Simulation summary

Cr8N (Fm-3m) | DFT-HSE06 (remark: without LO-TO splitting) | highest zone-center phonon frequency: 676 cm⁻¹
Pb3Sn3S4Se2 (P3m1), -1% uniaxial strain along [0001] | N12 (remark: doubtful: the differences between the cells may be largely numerical noise or rounding; without LO-TO splitting) | highest zone-center phonon frequency: 228 cm⁻¹